| crystal | space group | system | functional | remark | transition level above valence band (-1/-2) [eV] |
|---|---|---|---|---|---|
| Si₂CN₄ | Aea2, #41 | point defect Cuᵢ | G0W0 from r2SCAN + r2SCAN relaxation energies | a lower state may be missing; less sure for a partly filled d or f shell; the carriers may be the host's own; a charge may not be stable; the host's gap may be too narrow; not converged with the cell's size; not checked against measurements | 5.64 |